Calculated properties

LiSn (space group P4/mmm) | DFT-PBEsol | smallest principal value of the phonon-limited resistivity tensor at 300 K: 6.45 uOhm cm | ratio of the largest to the smallest principal resistivity: 2.13 | Ziman resistivity ρ<sub>e</sub>-ph at T = 77 K: 1.47 uOhm cm | phonon-limited temperature coefficient of resistivity α (300 K): 0.354 % per K | Drude transport lifetime τ<sub>tr</sub> at T = 300 K: 8.1 fs | plasma frequency (PBEsol): 8.78 eV
lanthanum cobalt germanide LaCoGe (space group P4/nmm) | DFT-PBEsol (remark: the magnetic order is undecided) | maximum on-site magnetic moment: 0.45 μB | magnetization: 0.07 T | unsigned degree of spin polarisation at E<sub>F</sub>: 26 % | energy by which FM order is favored over the best competing order: 1 meV per magnetic atom
sodium trifluoroberyllate (NaBeF<sub>3</sub>) (space group C2/c) | r²SCAN+rVV10 | total magnetic moment per atom: 0.0 Bohr magnetons per atom
Sr-Au compound SrAu<sub>4</sub> (space group Cmmm) | r²SCAN+rVV10 | total magnetic moment per atom: 0.0 Bohr magnetons per atom
Li-Ga-Al compound LiGaAl (space group Cmcm), wavelength: 286, thickness: 10 | PBE, from the optical spectrum | plasma frequency ω<sub>p</sub> of the free electrons: 7.23 eV
ClIn<sub>3</sub>S (space group R3c) | r²SCAN+rVV10 | electron density-of-states effective mass: 2.20 m_0 | m*<sub>e</sub> along the lightest axis: 0.40 m_0 | heaviest principal electron mass: 0.63 m_0 | interband spacing to the next-higher band at the electron band edge: 0.54 eV | density of states effective mass of holes m<sub>dh</sub>: 4.55 m_0 | minimum eigenvalue of the hole effective-mass tensor: 1.51 m_0
AsSe<sub>5</sub>TcW<sub>2</sub> (space group Cm) | the Wannier-Mott model (on r²SCAN's masses and permittivity) | a<sub>exc</sub> (Wannier-Mott): 9.6 Å | excitonic binding energy E<sub>B</sub> from the Mott–Wannier model: 0.057 eV
Ca2(CN2)F2 (space group P-3m1) | hybrid DFT (HSE06) | atomic volume: 14 Å³ per atom
corundum-type titanium(III) oxide | DFT (r2SCAN) | total magnetic moment per atom: 0.0 Bohr magnetons per atom
calcium scandium oxide CaSc<sub>3</sub>O<sub>4</sub> (space group Pm-3m) | r²SCAN, from the Fermi surface | ⟨ħω_p⟩: 6.19 eV
K2SnSe3 (space group Cmc21) | r²SCAN+rVV10 | total magnetic moment per atom: 0.0 Bohr magnetons per atom
AcNaSb<sub>2</sub>Se (space group P2<sub>1</sub>/m) | r²SCAN+rVV10 | total magnetic moment per atom: 0.0 Bohr magnetons per atom